Calculated properties

ωB97M-V without VV10//ωB97X-D3(BJ) gives gaseous La(NMe2)3 (name: tris(dimethylamido)lanthanum) (remark: not checked against measurements) a mean static electronic polarizability of 23.8 Å³.

ωB97M-V without VV10//ωB97X-D3(BJ) predicts that gaseous Pd(MeCp)(allyl) (name: (allyl)(methylcyclopentadienyl)palladium) (remark: not checked against measurements) has a mean static electronic polarizability of 20.8 Å³.